DFT results

* Sr5CoP4 (P-1): r2SCAN (remark: the magnetic order is undecided) net spin moment 0.07 μB per atom
* NiF (P42/mmc): r2SCAN+U net spin moment 0.00 μB per atom
* SrCaMoTe4 (P2/m): r2SCAN+rVV10 net spin moment 0.00 μB per atom
* MAB phase AlB₂Mn₂: r2SCAN net spin moment 0.00 μB per atom
* Mo₂O₅Sn (#15): r2SCAN+rVV10 net spin moment 0.00 μB per atom
* CaGa₂O₅Pt (#47): r2SCAN net spin moment 0.03 μB per atom
* rock-salt CaSe (Fm-3m): r2SCAN net spin moment 0.00 μB per atom
* AgAuCuNaS₂ (#9): r2SCAN net spin moment 0.00 μB per atom
* AsCo₄Mn₂Si (#123): r2SCAN net spin moment 1.38 μB per atom
* IO₁₂SbTe₂ (#2): r2SCAN+rVV10 net spin moment 0.00 μB per atom
* GeIrO₄ (#13): r2SCAN net spin moment 0.00 μB per atom
* CoN₉Nb₈ (#187): r2SCAN (remark: the magnetic order is undecided) net spin moment 0.00 μB per atom
* MoN₆W₂ (#189): r2SCAN net spin moment 0.00 μB per atom
* Sb₃ScTe₆ (#15): r2SCAN+rVV10 net spin moment 0.00 μB per atom
* Y4B3 (I4/mmm): r2SCAN net spin moment 0.00 μB per atom
* Ga₂O₃Pd (#166): r2SCAN (remark: the magnetic order is undecided) net spin moment 0.11 μB per atom
* orthorhombic CuGeO₃ (#51): r2SCAN+U+rVV10 net spin moment 0.00 μB per atom
* Ca4As6O19 (I23): HSEsol net spin moment 0.00 μB per atom
* CoCrIrPdPtZn₃ (#129): r2SCAN (remark: the magnetic order is undecided) net spin moment 0.00 μB per atom
* Bi₂GeSe₅ (#6): r2SCAN+rVV10 net spin moment 0.00 μB per atom
* Ti3VCrMnC (F-43m): r2SCAN net spin moment 0.36 μB per atom
* FeLaMnO₆Sr (#146): r2SCAN+U net spin moment 0.80 μB per atom
* Cs₃O₂Ru (#136): r2SCANh net spin moment 0.00 μB per atom
* N₂O₆Ti (#163): r2SCAN+U+rVV10 net spin moment 0.00 μB per atom
* Al₃InO₆ (#15): r2SCAN net spin moment 0.00 μB per atom
* Nb2Mn4Si5 (Ibam): PBEsol net spin moment 0.00 μB per atom
* MgMoO₆Te (#18): r2SCAN+rVV10 net spin moment 0.00 μB per atom
* Bi₂IrO₇ (#1): r2SCAN+rVV10 net spin moment 0.00 μB per atom
* CaO₃Sn (#148): r2SCAN net spin moment 0.00 μB per atom
* GaSe (#15): vdW-DF-cx net spin moment 0.00 μB per atom
* Ag₂O₂Sr (#141): r2SCAN net spin moment 0.00 μB per atom
* ZnCo2O4 (Fd-3m): r2SCAN+U net spin moment 0.00 μB per atom